Calculated properties

When an interstitial Cu atom (Cu_i) in a-Al-O-N (42.9 at.% O and 14.3 at.% N, balance Al) is calculated with HSE06 hybrid DFT (remark: this method missed its lab check in oxides; a learned potential made the glass), the trap level σ over sites (vertical transition +2 → +1, energies from Ev) is 0.28 eV, the trap level σ over sites (vertical transition 0 → +1, energies from Ev) is 0.61 eV, the trap level σ over sites (vertical transition 0 → -1, energies from Ev) is 0.36 eV and the trap level σ over sites (vertical transition -1 → 0, energies from Ev) is 0.50 eV. We ran HSE06 hybrid DFT on Ti at the Hf position (TiHf) in a-O-Hf (33.3 at.% Hf, balance O) (remark: this method missed its lab check; a learned potential made the glass) and found that its trap level σ over sites (vertical transition +1 → 0, energies from Ev) is 0.47 eV. When C at the O position (CO) in a-O-Ge (33.3 at.% Ge, balance O) is calculated with HSE06 hybrid DFT (remark: this method missed its lab check; a learned potential made the glass; often inside a band), the trap level σ over sites (vertical transition -1 → -2, energies from Ev) is 0.18 eV. When Cu on Al's site in amorphous AlN is calculated with HSE06 hybrid DFT (remark: this method missed its lab check in oxides; a learned potential made the glass; only 3 of 6 sites gave a value), the trap level σ over sites (vertical transition -1 → 0, energies from Ev) is 0.24 eV. When an interstitial Au atom (Au_i) in a-O-Hf-Si (16.7 at.% Hf and 16.7 at.% Si, balance O) is calculated with HSE06 hybrid DFT (remark: this method missed its lab check; a learned potential made the glass), the trap level σ over sites (vertical transition +2 → +1, energies from Ev) is 0.37 eV, the trap level σ over sites (vertical transition +1 → 0, energies from Ev) is 0.10 eV, the trap level σ over sites (vertical transition 0 → +1, energies from Ev) is 0.52 eV, the trap level σ over sites (vertical transition 0 → -1, energies from Ev) is 0.33 eV and the trap level σ over sites (vertical transition -1 → 0, energies from Ev) is 0.26 eV. When Co at the Si position (CoSi) in a-SiN (atomic ratio Si:N = 42.9:57.1) is calculated with HSE06 hybrid DFT (remark: this method missed its lab check in oxides; a learned potential made the glass), the trap level σ over sites (vertical transition 0 → -1, energies from Ev) is 0.22 eV, the trap level σ over sites (vertical transition -1 → -2, energies from Ev) is 0.36 eV, the trap level σ over sites (vertical transition -2 → -1, energies from Ev) is 0.29 eV and the trap level σ over sites (vertical transition -3 → -2, energies from Ev) is 0.89 eV. When Cr at the Al position (CrAl) in a-O-Zr-Al (18.2 at.% Zr and 18.2 at.% Al, balance O) is calculated with HSE06 hybrid DFT (remark: this method missed its lab check; a learned potential made the glass), the trap level σ over sites (vertical transition +2 → +1, energies from Ev) is 0.22 eV, the trap level σ over sites (vertical transition +1 → 0, energies from Ev) is 0.39 eV, the trap level σ over sites (vertical transition 0 → +1, energies from Ev) is 0.36 eV, the trap level σ over sites (vertical transition 0 → -1, energies from Ev) is 0.38 eV and the trap level σ over sites (vertical transition -1 → 0, energies from Ev) is 0.36 eV. We ran HSE06 hybrid DFT on C at the N position (CN) in a-O-Si-N (36.4 at.% Si and 18.2 at.% N, balance O) (remark: this method missed its lab check in oxides; a learned potential made the glass; HSE06 spreads holes too much in silica; only 3 of 6 sites gave a value; often inside a band) and found that its trap level σ over sites (vertical transition 0 → +1, energies from Ev) is 0.03 eV. When an interstitial C atom (C_i) in a-O-Sr-Ti (20 at.% Sr and 20 at.% Ti, balance O) is calculated with HSE06 hybrid DFT (remark: this method missed its lab check; a learned potential made the glass; only 3 of 6 sites gave a value), the trap level σ over sites (vertical transition +1 → 0, energies from Ev) is 0.20 eV. We ran HSE06 hybrid DFT on an interstitial Co atom (Co_i) in a-O-Zn-Sn (20 at.% Zn and 20 at.% Sn, balance O) (remark: this method missed its lab check; a learned potential made the glass; only 3 of 6 sites gave a value) and found that its trap level σ over sites (vertical transition +1 → +2, energies from Ev) is 0.19 eV. We ran HSE06 hybrid DFT on an interstitial C atom (C_i) in a-O-Te (33.3 at.% Te, balance O) (remark: this method missed its lab check; a learned potential made the glass; only 3 of 6 sites gave a value) and found that its trap level σ over sites (vertical transition +3 → +2, energies from Ev) is 0.10 eV.